## gas-phase reaction VCp2 + NH3 → VCp(NH2) + CpH
transition-state theory on ωB97M(2)//PBE0-D3(BJ) results
remark: not checked against measurements; the saddle lies below the separated products; the barrier from the reactants' complex may be much higher
log10 of the pseudo-first-order rate constant in s⁻¹ at 100 Pa of co-reactant and 200 °C: -15.1
log10 of the pseudo-first-order rate constant in s⁻¹ at 100 Pa of co-reactant and 300 °C: -11.8
log10 of the pseudo-first-order rate constant in s⁻¹ at 100 Pa of co-reactant and 400 °C: -9.4

## gas-phase reaction Cr(acac)3 + H2O → Cr(OH)(acac)2 + Hacac, acac: acetylacetonato
transition-state theory on ωB97M(2)//PBE0-D3(BJ) results
remark: not checked against measurements; the saddle lies below the separated products; the barrier from the reactants' complex may be much higher
log10 of the pseudo-first-order rate constant in s⁻¹ at 100 Pa of co-reactant and 200 °C: -7.7
log10 of the pseudo-first-order rate constant in s⁻¹ at 100 Pa of co-reactant and 300 °C: -5.8
log10 of the pseudo-first-order rate constant in s⁻¹ at 100 Pa of co-reactant and 400 °C: -4.5